DFT results

Within r²SCAN, tetragonal Bi2PdRuHf2 (#122) is found to have a m_e* of 0.17 m_0.
rhombohedral BiLa3K4S8 (#166) was studied in r2SCAN+rVV10, where its E_form equals -1.89 eV atom⁻¹.